First-principles data

HISS gives clinopyroxene NaFeGe2O6 (remark: not the ground state) a theoretical E_gap of 5.01 eV. r2SCAN+SOC predicts that Zr substituting for Nb in Ta2NbCN2 (P3m1) (1 in 4) has a N(E) within ~0.4 eV of EF of 0.431 states/eV per atom. r2SCAN meta-GGA gives neutral antisite Zn on the Pd sublattice in Ti2PdCu2Zn2 (R-3m, no. 166) (28-atom host supercell, chemical potentials taken from the elemental phases) a formation energy of 0.70 eV. GGA-PBEsol gives a neutral Co-on-Si antisite in CeCoSi (P4/nmm) (24-atom cell, from the pure elements) a formation energy of 2.06 eV. MACE-MPA-0 (machine-learned potential) gives a (010) slab of Li3AlGa2O6 (Cm, no. 8) (9.2 Å thick layer) a surface energy of 0.74 J/m2. r2SCAN+SOC predicts that a (11-20) slab of BaZrP2 (R-3m, no. 166) (7.8 Å thick layer) has a valence band maximum below the vacuum level of 3.43 eV. HSE06 hybrid DFT predicts that a (001) slab of Ba4InO (I4_1/a, no. 88) (9.0 Å thick layer) has a work function of 2.02 eV. DFT-LDA predicts that a (001) slab of ScAsSe (Pnma, no. 62) (4.5 Å thick layer) has a theoretical E_gap of 0.20 eV. r2SCAN+rVV10 predicts that TaNi4Ga (C2/m) has a N(E) within ~0.2 eV of EF of 0.505 states/eV per atom. PET-OMat-S (machine-learned potential) gives Pt3Cu2In (Cmmm) (remark: without LO-TO splitting) a highest-frequency Γ mode without LO–TO splitting of 213 cm⁻¹. HSE06 hybrid DFT predicts that CaLa2Ni4Ga2 (C2/m, no. 12) (remark: doubtful: it includes the strain energy of another functional's geometry) has a formation energy of -0.47 eV atom⁻¹. HSE06 hybrid DFT predicts that HfTi5Ga6 (Immm, no. 71) has a theoretical E_gap of 0.00 eV. r2SCAN meta-GGA gives SrCa3Sn2O8 (Amm2, no. 38) (remark: doubtful) a reciprocal of the direction-averaged inverse hole effective mass of 1.326 m_e. GGA-PBEsol predicts that a (100) slab of SnSe3 (P2_1/m, no. 11) (11.2 Å thick layer) has a surface energy of 0.19 J/m2. r2SCAN meta-GGA gives Pb2Ti4O9Cl2 (C2/m, no. 12) (remark: doubtful) a reciprocal of the direction-averaged inverse hole effective mass of 1.924 m_e. GGA-PBEsol gives Nb2Mo3 (C2/m, no. 12) a N(E) within ~0.2 eV of EF of 0.570 states/eV per atom.